DFT results

Calculations on PbSi2S [Cm] (under an applied pressure of 3 GPa) with r2SCAN+rVV10 yield a density of states within about 0.4 eV of the Fermi energy of 0.273 states/eV per atom.